Simulation summary

compound; space group; functional; remark; E_form [eV atom⁻¹]
CoPd₃Ni₂; Amm2; TPSS; doubtful: it includes the strain energy of another functional's geometry; 0.10
GeC3; P-4m2; SCAN; -; 0.85
HfV₃N₄; Cmmm; SevenNet-0 (machine-learned potential); -; -1.17
TiSSe; R3m; PBE+D3(BJ); -; -1.15
LiCuClBr; P3m1; PET-MAD-S 1.6 (machine-learned potential); -; -1.19
PtNi₄Si₁₀; R3̄m; SevenNet-0 (machine-learned potential); -; -0.39
In₃As₂Sb; Cm; PET-OMAD-S (machine-learned potential); -; -0.14
TlInAsBr; Fmmm; DFT-PBEsol; -; -0.28
TaGa₃; I4/mmm; revTPSS; doubtful: it includes the strain energy of another functional's geometry; -0.27
V₃Al₃B₅; P6₃/mmc; DFT-PBE; -; -0.01
IrPt₃Ge₄; Pm; PBE+SOC; doubtful: it includes the strain energy of another functional's geometry; -0.40
BaBe3O4; P-62c; DFT-PBEsol; -; -2.79
YMn₄Ni₃O₁₂; Im3̄; PBE+U; -; -1.90
LaAuSb2; P4/nmm; DFT (LDA); doubtful: it includes the strain energy of another functional's geometry; -0.82
LiMgP; P4/nmm; BLYP; -; -0.77
HfMo2N3; P-6m2; SCAN; doubtful: it includes the strain energy of another functional's geometry; -0.79
VCrN₂; P6₃/mmc; AM05; doubtful: it includes the strain energy of another functional's geometry; -0.97
AgPtCu₆; P6̄m2; DFT-PBEsol; -; -0.03
Sr₂HoVO₆; Fm3̄m; PBE+U; -; -3.18
LiNbO3-type ZnSnO₃; R3c; PBE+D3(BJ); doubtful: it includes the strain energy of another functional's geometry; -1.60
NbPtS₄; P2/m; DFT-PBE; doubtful: it includes the strain energy of another functional's geometry; -0.58
V₇MnO₁₂F₄; Amm2; PBE+U; -; -2.62
Ge5Sn3; P3m1; PET-OMat-S (machine-learned potential); -; 0.04
2H-GeC; -; DFT-PBEsol; -; 0.36
NiAg; Pm3̄m; TPSS; doubtful: it includes the strain energy of another functional's geometry; 0.32
In₂Al₃Sb₂As₃; R3m; LAK; doubtful: it includes the strain energy of another functional's geometry; -0.35
NaAu₂N; P4/mmm; MACE-MPA-0 (machine-learned potential); -; 0.29
Hf₂Pt₂S₇Se; Cm; DFT-PBEsol; -; -0.90
Ni₃Cu₃Sn₂; Amm2; RPBE; doubtful: it includes the strain energy of another functional's geometry; 0.00
MgCoGe2N4; Cm; DFT (LDA); doubtful: it includes the strain energy of another functional's geometry; -0.16
B₂NP; P6̄m2; PBE+D3(BJ); -; 0.18
Sr₂SnNbO₆; P4/mmm; WC; doubtful: it includes the strain energy of another functional's geometry; -2.54